With rev-vdW-DF2, we obtain for the transition state for diffusion of B into the Al-terminated γ-TiAl(110) surface (indices of the four-atom cell, 1.5 B atoms/nm², between its most stable site up to 2.15 Å deep and that 2.15 to 5 Å deep) (remark: a whole plane shifted sideways, so it may depend on the slab's size) a largest shift in a host atom's position of 0.70 Å and an elastic energy of the host crystal of 1.86 eV.